First-principles data

crystal  space group  system  method  remark  ionization potential [eV]
TlSbTeO6  P312  (11-20) surface, 7.9 Å film  r2SCAN meta-GGA  -  7.44
monoclinic Cs2BaI4(1 0 0) slab  #12  13.4-Å-thick slab  LAK  -  5.82
ReOF2  -  manganese substituting for rhenium in a sheet, 1/8 substitution  r2SCAN+rVV10  doubtful  7.19
stannite Cu2HgGeTe4(1 0 0) slab  -  6.1-Å-thick slab  GGA-PBEsol  -  4.85